Hf3NiIr2Cu3Al3 (space group Imm2, no. 44) by r²SCAN+rVV10 -> energy of formation -0.64 eV/atom
Zr2WN (space group P63/mmc, no. 194) by MS-PBEl -> energy of formation -0.57 eV/atom
TaIrCo4 (space group F-43m, no. 216) by TM -> energy of formation -0.20 eV/atom
zinc aluminum selenide (ZnAl2Se4) (space group P-42m, no. 111) by PBEsol -> energy of formation -0.79 eV/atom
CaRuRhAs2 (space group I-4m2, no. 119) by PBEsol -> energy of formation -0.73 eV/atom
MgZn3S4 (space group P-43m, no. 215) by r2SCAN -> energy of formation -1.14 eV/atom
CuCd (space group Pnma, no. 62) by SevenNet-0 (machine-learned potential) -> energy of formation 0.06 eV/atom
HfNbCr4 (space group F-43m) by RPA@r²SCAN -> energy of formation -0.11 eV/atom
Si6SnC2Ge3 (space group Fmm2) by MACE-MPA-0 (machine-learned potential) -> energy of formation 0.32 eV/atom
Ni3InSn2 (space group R32) by r2SCAN -> energy of formation -0.16 eV/atom
Sn2STe (space group Pmn21, no. 31) by SCAN+rVV10 -> energy of formation -0.33 eV/atom
MgHfIrZn (space group F-43m, no. 216) by PET-OMAD-S (machine-learned potential) -> energy of formation -0.49 eV/atom
Pt10InSn (space group C2/m) by optB88-vdW (remark: doubtful: it includes the strain energy of another functional's geometry) -> energy of formation -0.20 eV/atom
CdCuSb2 (space group Amm2, no. 38) by HSE06 (remark: doubtful: it includes the strain energy of another functional's geometry) -> energy of formation 0.11 eV/atom
Ti5Mo4Al (space group P4/mmm, no. 123) by PBEsol -> energy of formation -0.16 eV/atom
YTiIr2Al (space group I-4m2, no. 119) by HSE06 -> energy of formation -1.01 eV/atom